Formula; Symmetry; System; Method; Remark; Substitution energy [eV]
spinel magnesium orthosilicate; -; Si-site Ir (IrSi), 1 in 4; DFT (LDA); doubtful: it includes the strain energy of another functional's geometry; 10.28
Fe4CoNi3; I4/mmm, #139; Ni-site Ag (AgNi) (next to 2 Co, 8 Fe and 2 Ni), 1 in 12; DFT-PBEsol; -; 1.41
In7PAs6; P1, #1; As-site Si (SiAs) (site 2 of 6), 1 in 12; LAK; doubtful: it includes the strain energy of another functional's geometry; 1.92
CdHgSSe; Cm, #8; S-site Br (BrS) (site 1 of 4), 1 in 8; r2SCAN+D3(BJ)-ATM; doubtful: it includes the strain energy of another functional's geometry; 0.10
YPdSn; P31m, #157; Pd-site Ni (NiPd) (next to 6 Sn and 3 Y), 1 in 9; PET-OMat-S (machine-learned potential); -; 0.63
Co2Ga2Ge; P-3m1; Tl substituting for Ga, 1 in 12; r2SCAN+rVV10+SOC; doubtful: it includes the strain energy of another functional's geometry; 1.69
gamma-CuTi-type TiAg; -; Ag-site Cu (CuAg), 1 in 16; PET-MAD-S 1.6 (machine-learned potential); -; 0.30
AgInSeTe; R3m, #160; Te-site Br (BrTe), 1 in 7; PET-OMat-S (machine-learned potential); -; -0.71
SrHfO3; Cmcm; Mg substituting for Sr (4-fold site), 1 in 8; DFT-HSE06; -; 2.05
HgZn4SeTe4; R3m; Al substituting for Hg, 1 in 4; DFT-PBEsol; -; -0.03
Sn3GeSi6; R3m, #160; Sn-site In (InSn) (site 2 of 3), 1 in 12; MACE-MPA-0 (machine-learned potential); -; 0.34
Ni3Sn; P63/mmc; Li substituting for Sn, 1 in 6; DFT-HSE06; -; 1.47
La5Rh2Bi; Fmmm, #69; Bi-site Sb (SbBi), 1 in 4; r2SCAN+rVV10; -; -0.49
gamma-TiAl; P4/mmm; Ag substituting for Ti, 1 in 16; DFT (LDA); doubtful: it includes the strain energy of another functional's geometry; 0.94
MoRu3Si2; P4/mmm, #123; Ru-site Pt (PtRu) (13-fold site), 1 in 12; AM05; doubtful: it includes the strain energy of another functional's geometry; -0.16
Hg2Mo2O7; P2/c; Cd substituting for Hg, 1 in 8; PET-OMAD-S (machine-learned potential); -; -0.64
InAl3As2Sb2; Cm, #8; In-site Hg (HgIn), 1 in 4; vdW-DF; doubtful: it includes the strain energy of another functional's geometry; 1.13
W3Rh5; Amm2, #38; W-site Re (ReW) (site 1 of 3), 1 in 12; SevenNet-0 (machine-learned potential); -; 0.34
rocksalt scandium monosulfide; -; S-site B (BS), 1 in 16; TM; doubtful: it includes the strain energy of another functional's geometry; 2.19
TaNb4Cu4Si4; I4/m, #87; Cu-site Fe (FeCu), 1 in 8; DFT (LDA); doubtful: it includes the strain energy of another functional's geometry; 0.34
Hf4SnS7Se3; P3m1, #156; Hf-site Zr (ZrHf) (site 3 of 4), 1 in 12; rVV10; -; -0.04
Cs4HClBr2; P2/m, #10; Br-site I (IBr) (site 2 of 2), 1 in 8; PBEsol+D3(BJ); doubtful: it includes the strain energy of another functional's geometry; 0.37
YCoGa5; P4/mmm, #123; Co-site Fe (FeCo), 1 in 4; DFT (LDA); doubtful: it includes the strain energy of another functional's geometry; 0.38
A15 V3Au; -; vanadium-site Ag (Ag_V), 1 in 24; DFT-PBEsol; -; 0.90